{"compound": "wurtzite GaN doped with 33.3% Gd on the cation sites", "system": "(0001) thin film, in-plane biaxial strain -2%, one Ga32Gd16N48 quasirandom supercell, homogeneous ferroelectric switching along the path through the planar h-BN-like configuration", "method": "PBEsol", "remark": "not checked against measurements", "polarization reversal barrier [meV per formula unit]": 388.9, "E_reversed − E_initial (dopants fixed in place) [meV per formula unit]": 2.9}
{"compound": "Ca and Zr co-doped wurtzite AlN (16.7% and 16.7% of cation sites, respectively)", "system": "(0001) thin film, in-plane biaxial strain -1%, one Al32Ca8Zr8N48 quasirandom supercell, homogeneous ferroelectric switching along the path through the planar h-BN-like configuration", "method": "r2SCAN+rVV10", "remark": "not checked against measurements", "polarization reversal barrier [meV per formula unit]": 364.0, "E_reversed − E_initial (dopants fixed in place) [meV per formula unit]": -16.7, "c-axis spontaneous polarization, half the polarization change on switching [μC/cm²]": 116.9}